Within HSE06, an O vacancy near the interface of amorphous Al2O3 on amorphous SiO2 (2.1 Å into the amorphous Al2O3 from interface 2, at a site bonded to 3 Al) (remark: one site in one model; a metastable level; the glass itself may hold the carrier; this method missed its lab check) is found to have an Et − Ev (0/-1), a-Al2O3 of 5.17 eV, a trap level (0/-1) below EC of a-Al2O3 of 0.27 eV, an Et − Ev (0/-1), a-SiO2 of 5.66 eV, a trap level (0/-1) below EC of a-SiO2 of 1.82 eV, an Et − Ev (-1/-2), a-Al2O3 of 5.15 eV and a trap level (-1/-2) below EC of a-Al2O3 of 0.28 eV.